Simulation summary

When Ho4RhIn (F-43m) is calculated with r2SCAN, the interband ε2 (3 eV) is 13 and the interband ε2 (5 eV) is 7.6. We ran r2SCAN shifted to the HSE06 gap on CsAgTcF6 (P-31c) and found that its refractive index at long wavelengths is 1.50, its electronic permittivity is 2.24, its refractive index at 589 nm is 1.51, its birefringence at long wavelengths is 0.023, its birefringence at 589 nm is 0.027 and its Abbe number is 50. When Sc2TaB6 (P6/mmm) is calculated with r2SCAN, the field gradient Vzz (Sc) is 1.04 ×10²¹ V/m², the field gradient's asymmetry (Sc) is 0.00, the quadrupole coupling size (Sc) is 5.53 MHz, the highest NQR line (Sc) is 1.18 MHz, the field gradient Vzz (Ta) is 15.7 ×10²¹ V/m² and the field gradient's asymmetry (Ta) is 0.00. We ran r2SCAN+U on Y2NpO6 (Immm) and found that its mean Bader basin volume (Y) is 11.9 Å³, its mean Bader basin volume (Np) is 13.5 Å³ and its mean Bader basin volume (O) is 12.5 Å³. When Li3RhH6 (Pnma) is calculated with HSE06, the calculated band gap is 3.51 eV. We ran r2SCAN on Hf2ZrGa (P4/mmm) and found that its quadrupole coupling size (Zr) is 10.0 MHz, its highest NQR line (Zr) is 3.01 MHz, its field gradient Vzz (Ga) is 0.54 ×10²¹ V/m², its field gradient's asymmetry (Ga) is 0.00, its quadrupole coupling size (Ga) is 2.23 MHz and its highest NQR line (Ga) is 1.12 MHz. When ScNiCuGa (F-43m) is calculated with r2SCAN, the calculated band gap is 0.00 eV. When CaLa2IrO6 (P21/c) is calculated with r2SCAN, the other spins edge below the valence band top is 0.17 eV and the other spins edge above the conduction band bottom is 2.46 eV. We ran r2SCAN+rVV10 on tin(II) tetrachloroaluminate (Al2SnCl8) (C2/c) and found that its hole mass (at 7° from c) is 2.4 m_e, its hole mass (at 7° from the normal to the bc plane) is 5.9 m_e and its hole mass (along b) is 14 m_e. We ran r2SCAN+rVV10 on K3Y3ZrTe8 (R-3m) and found that its nearest neighbours (Zr–Te) is 2.96 Å, its nearest neighbours (Y–Te) is 3.07 Å and its nearest neighbours (K–Te) is 3.46 Å. When Y2AlGe (Amm2) is calculated with r2SCAN, the volume is 23.8 Å³/atom. When MgHf2Au2 (P4/mbm) is calculated with r2SCAN, the unscreened plasma energy of free electrons is 3.51 eV, the least unscreened plasma energy over polarisations is 2.51 eV, the lowest plasmon is 14.06 eV, the plasmonic quality −ε1/ε2 at 633 nm is 0.17, the sunlight absorbed by an opaque piece is 41 % and the daylight through a 10 nm film is 25 %.